{"formula": "S-substituted AlN (P63mc, N-site dopant fraction 2.78%, dopant concentration 1.3×10²¹ cm⁻³)", "case": "neutral dopants repeated periodically, r2SCAN lattice constants of the undoped host, site symmetry m (C_s), SOC neglected", "xc": "LAK on r2SCAN geometries", "remark": "not checked against measurements", "share of the conduction band edge on S [%]": 1.1, "spin splitting of the conduction band edge (minority minus majority) [eV]": -0.126}